Simulation summary

| Crystal | Symmetry | System | Method | Remark | Result |
|---|---|---|---|---|---|
| In2SiSTe2 | P3m1 | - | r2SCAN+SOC | - | mean density of states in a window of roughly ±0.2 eV centred on EF 0.235 states/eV per atom |
| MgV2TaO6 | R3 | - | CHGNet 0.3.0 (machine-learned potential) | - | volume 11.3 Å3/atom |
| AlMo5 | Cmmm | - | HSE06 | - | bulk elastic modulus 245 GPa |
| Ba4Pd | Pm-3m | on the lattice of Ba4Ni | r²SCAN | - | bulk elastic modulus 17 GPa |
| BaAgCuBi2 | P4/nmm | - | r2SCAN+rVV10+SOC | - | mean density of states in a window of roughly ±0.2 eV centred on EF 0.320 states/eV per atom |
| LuRu2GeC | Cmcm | - | PET-OMat-S (machine-learned potential) | - | heat of formation -0.46 eV/atom |
| CaFe4Sb12 skutterudite | - | - | WC | - | magnetic moment 0.12 μB per atom |
| Sc3PtNi2 | P4/mmm | - | OFR2 | - | mean density of states in a window of roughly ±0.2 eV centred on EF 0.602 states/eV per atom |
| C49 ZrSi2 | - | +2.25% uniaxial strain along [100], other dimensions held | MACE-MPA-0 (machine-learned potential) | - | strain energy per atom 7.322 meV/atom; σ_uniaxial (tensile > 0) 6.126 GPa |
| SnAs4Se7 | P-3m1 | - | optB88-vdW | - | heat of formation -0.19 eV/atom |
| CrC | Fm-3m | - | r²SCAN | doubtful | bulk elastic modulus 273 GPa |
| NiCuAl2 | Cmme | - | N12 | - | heat of formation -0.37 eV/atom |
| PoCl2 | P4/mmm | started as P4/mmm | r2SCAN+SOC | - | mean density of states in a window of roughly ±0.2 eV centred on EF 0.295 states/eV per atom; mean Fermi speed 6.498 10⁵ m/s |
| LaAg5Se4 | C2/m | +1.6% biaxial strain in the (100) plane | PBEsol | - | strain energy per atom 1.756 meV/atom; average in-plane normal stress (+ tensile, − compressive) 0.767 GPa |
| CoPt2Pd5 | I4/mmm | spins ferromagnetic | BEEF-vdW | - | mean density of states in a window of roughly ±0.4 eV centred on EF 1.394 states/eV per atom; spin polarization near EF -35.96 %; maximum local spin moment 2.130 μB |
| Mg3Be2Se4Te | R3m | - | PET-OMat-S (machine-learned potential) | - | bulk elastic modulus 49 GPa |
| ilmenite-type CaSnO3 | - | -4.5% biaxial strain in the (0001) plane | r²SCAN | - | me* 0.41 m₀ |
| CaCu2Sn2 | P4/nmm | - | HSE06 | - | mean density of states in a window of roughly ±0.2 eV centred on EF 0.338 states/eV per atom |
| La2Zn5Al3 | P-4m2 | at 1.5 GPa | HISS+SOC | - | calculated electronic band gap 0.00 eV |
| Fe4CoNi3B4 | Amm2 | - | PBEsol | - | heat of formation -0.33 eV/atom |
| SrRh2SiGe | Fmm2 | Fmm2 order | MACE-MPA-0 (machine-learned potential) | - | bulk elastic modulus 75 GPa |
| ordered Ba0.5Sr0.5Ta0.5Nb0.5O3 | F-43m | - | PBEsol | - | bulk elastic modulus 192 GPa |
| In3GaP3Sb | Cm | - | LDA | doubtful: it includes the strain energy of another functional's geometry | heat of formation -0.15 eV/atom |
| KNp2Te6 | Immm | - | LDA | - | mean density of states in a window of roughly ±0.2 eV centred on EF 2.265 states/eV per atom; spin polarization near EF 93.37 % |